First-principles data

- rhombohedral antimony triiodide, tellurium replacing iodine (TeI), 1 of 24 replaced: LDA net spin moment of the cell 1 μB, largest spin moment on one atom 0.583 μB
- FeCaOSe (Pnma), neutral iron vacancy (VFe), 32-atom supercell: PBEsol (remark: doubtful: the moment doesn't fit the electron count, so bands are partly filled on this k-mesh) net spin moment of the cell 3.552 μB, largest spin moment on one atom 3.224 μB
- Sr5SSe4 (I4/mmm), neutral selenium vacancy (VSe) (site 2 of 2), 30-atom supercell: r2SCAN+rVV10 net spin moment of the cell 0.000 μB, largest spin moment on one atom 0.000 μB
- AlCoMn2 (F-43m), tungsten replacing cobalt (WCo), W doping level: 12.5%: r²SCAN (remark: doubtful) net spin moment of the cell 61 μB, largest spin moment on one atom 3.660 μB
- stibnite Sb2S3 (Pnma), Pd substituting for Sb (3-fold site), 1 in 16: r2SCAN+rVV10 (remark: doubtful: the moment doesn't fit the electron count, so bands are partly filled on this k-mesh) net spin moment of the cell 0.811 μB, largest spin moment on one atom 0.088 μB
- ZnMg3Si2O8 (R-3m), nitrogen replacing oxygen (NO) (3-fold site), 1 of 16 replaced: r2SCAN+D3(BJ)-ATM net spin moment of the cell 1 μB, largest spin moment on one atom 0.550 μB
- AlGa2ScN4 (Cmmm), titanium replacing gallium (TiGa), 1 of 8 replaced: r²SCAN net spin moment of the cell 0.969 μB, largest spin moment on one atom 0.602 μB
- ZrSe2I2, arsenic replacing selenium (AsSe) (site 1 of 2) in a sheet, 1 of 12 replaced: PBEsol net spin moment of the cell 1 μB, largest spin moment on one atom 0.178 μB
- RbNiBr3 (P63/mmc), neutral F interstitial, 30-atom cell: PBEsol (remark: not the ground state) net spin moment of the cell 11 μB, largest spin moment on one atom 1.326 μB
- Mg2C3 (Pnnm), Li substituting for Mg, 1 in 16: PBEsol (remark: doubtful: the moment doesn't fit the electron count, so bands are partly filled on this k-mesh) net spin moment of the cell 0.632 μB, largest spin moment on one atom 0.031 μB
- tantala (Cmmm), gadolinium replacing tantalum (GdTa), 1 of 12 replaced: PBEsol net spin moment of the cell 5.002 μB, largest spin moment on one atom 6.643 μB
- half-Heusler PtTiGe, scandium replacing platinum (ScPt), 1 of 8 replaced: LDA net spin moment of the cell 2.999 μB, largest spin moment on one atom 0.589 μB
- Al2NP (P3m1), selenium replacing phosphorus (SeP) (site 2 of 2), 1 of 8 replaced: PBEsol (remark: doubtful) net spin moment of the cell 0.293 μB, largest spin moment on one atom 0.015 μB
- BaTiO3 (Amm2), Cd substituting for Ti, 1 in 8: PBEsol (remark: doubtful: the moment doesn't fit the electron count, so bands are partly filled on this k-mesh) net spin moment of the cell 0.513 μB, largest spin moment on one atom 0.036 μB
- PbBi3Fe3TiO12 (P1), neutral Pb-on-Bi antisite (site 2 of 3), 40-atom cell: r²SCAN (remark: not the ground state) net spin moment of the cell 29 μB, largest spin moment on one atom 3.832 μB
- selenium monosulfide (P212121), antimony replacing selenium (SbSe) (site 2 of 2), 1 of 16 replaced: r2SCAN+D3(BJ) net spin moment of the cell 1 μB, largest spin moment on one atom 0.272 μB